DFT results

Formula & Space group & Case & Method & Energy relative to the unstrained structure [meV per atom] & σ (uniaxial, tension positive) [GPa] \\
\hline
orthorhombic Pb$_{8}$S$_{2}$Se$_{3}$Te$_{3}$ & Pmm2 & uniaxial [001] strain of +1% & GFN1-xTB (tight binding) & 0.477 & 0.526 \\